Computed values

Calculations on Al3 Fe1 La4 O12 in R-3c, #167 with r2SCAN+U yield a theoretical density of 6.53 g/cm^3 and an energy relative to competing phases of 16 meV/atom. With HSE06, we obtain for Cd1 Ge1 In2 P4 in Pmn2$_{1}$, #31 a calculated bandgap of 1.63 eV. With r2SCAN+rVV10, we obtain for As1 O2 in Pnma, #62 a G-modulus of 23 GPa and an elastic modulus of 59 GPa. Calculations on O8 Sn5 in P2$_{1}$/c, #14 with r2SCAN+rVV10 yield a bulk modulus B of 63 GPa. Calculations on Ca6 O26 P6 Sr4 in P-1, #2 with r²SCAN yield a G-modulus of 42 GPa and an elastic modulus of 109 GPa. Calculations on Mn9Al in P21 with r²SCAN yield a theoretical density of 6.10 g/cm^3, an energy relative to competing phases of 20 meV/atom, a cohesive energy of 3.32 eV atom⁻¹ and a DOS at E$_{F}$ of 0.62 per eV per atom. With r2SCAN+U, we obtain for Ba2 Ni1 O6 Pt1 in Pmn2$_{1}$, #31 a magnetization M of 0.00 μB/atom. Calculations on Cr8 Ga1 Te16 in P-3m1, #164 with r2SCAN+rVV10 yield a magnetization M of 0.00 μB/atom. With r2SCAN+rVV10, we obtain for Cs2 Pt1 Sn3 in P-62m, #189 a magnetization M of 0.00 μB/atom. Calculations on Cs2Li5Bi2 in P-3m1 with r2SCAN+rVV10 yield a volume per atom of 33.6 Å^3/atom. Calculations on AlTaMoO6 in Cmmm with r2SCAN+rVV10 yield an E$_{form}$ of -2.83 eV atom⁻¹. Calculations on Bi2 S7 Sr4 in R-3m, #166 with HSE06+D3 yield a magnetization M of 0.00 μB/atom. With r²SCAN, we obtain for Ca16 Co1 O64 Y31 in R-3m, #166 a magnetization M of 0.00 μB/atom. Calculations on ZnCoS2 in I-42d with HSE06 yield a calculated bandgap of 3.18 eV. With HSE06, we obtain for Mg11 Se12 Zn1 in P3m1, #156 a calculated bandgap of 2.68 eV. With r2SCAN+rVV10, we obtain for Hg1 In2 P4 Tl1 in I-42m, #121 an E$_{form}$ of -0.01 eV atom⁻¹. Calculations on C1 S1 Tm2 in R-3m, #166 with r2SCAN+rVV10 (remark: 4f moments left out) yield a magnetization M of 0.00 μB/atom. With r²SCAN, we obtain for O6 Pa1 Rb2 Ta1 in Imma, #74 a magnetization M of 0.00 μB/atom. With r2SCAN+rVV10, we obtain for the Ag1 As1 Na2(310) surface in Cmcm, #63 an E$_{surf}$ of 0.68 J m⁻². Calculations on InS in I4/mmm with r²SCAN yield an E$_{form}$ of -0.66 eV atom⁻¹. In the lab, InS (Pnnm) shows a formation enthalpy of -33 kcal/mol (298 K). Calculations on Ni16 Si7 Zr6 in Fm-3m, #225 with r²SCAN yield a current spin polarisation (positive for majority spin) of 0.00 %, a lowest Drude plasma frequency in any crystal direction of 1.93 eV, a free-carrier plasma frequency along the direction where it is highest of 1.93 eV, a ρλ figure of merit of 26.7 10⁻¹⁶ Ω m², a best-axis ρλ product of 26.7 10⁻¹⁶ Ω m² and a resistivity × electron MFP, worst axis of 26.7 10⁻¹⁶ Ω m². Calculations on Ge1 Si3 in P-3m1, #164 with r²SCAN yield a volume per atom of 20.7 Å^3/atom. With r²SCAN, we obtain for Li2 Mg30 O39 Zn8 in P4/mmm, #123 a theoretical density of 4.19 g/cm^3. With r2SCAN+rVV10, we obtain for Hf3 Te4 in P6$_{3}$/m, #176 a theoretical density of 8.63 g/cm^3, an energy relative to competing phases of 15 meV/atom, a cohesive energy of 5.17 eV atom⁻¹ and a DOS at E$_{F}$ of 0.33 per eV per atom. With r²SCAN, we obtain for the Cr1 Fe2(20-21) surface in P-3m1, #164 an E$_{surf}$ of 2.31 J m⁻². With PBEsol, we obtain for LaPrHo2Sb2Se2 in I4/mmm a theoretical density of 7.58 g/cm^3, an energy relative to competing phases of 32 meV/atom and a DOS at E$_{F}$ of 0.35 per eV per atom. Calculations on a neutral zinc vacancy (V$_\text{Zn}$) in Ni1 P32 Si16 Zn15 in P2, #3 with r²SCAN yield a net magnetic moment of the vacancy supercell relative to the pristine supercell of 0.04 μB. Calculations on B1 Cd15 Cu8 Hg1 In7 S32 in P1, #1 with HSE06 yield a theoretical density of 4.75 g/cm^3 and an energy relative to competing phases of 28 meV/atom. Calculations on Rb1 Sb1 Te2 in I-4m2, #119 with r2SCAN+rVV10 yield a theoretical density of 5.07 g/cm^3, an energy relative to competing phases of 39 meV/atom and a cohesive energy of 2.73 eV atom⁻¹. Calculations on zircon-type HfSiO$_{4}$ with TASK yield a calculated E$_{g}$,dir^TASK − E$_{g}$,fund^TASK of 0.33 eV. With r²SCAN, we obtain for Hf1 O3 Tl2 in Cmcm, #63 a volume per atom of 22.0 Å^3/atom. Calculations on Bi3 S2 Se2 in C2/m, #12 with r2SCAN+rVV10 yield a theoretical density of 6.87 g/cm^3, an energy relative to competing phases of 134 meV/atom, a cohesive energy of 3.03 eV atom⁻¹ and a DOS at E$_{F}$ of 0.39 per eV per atom.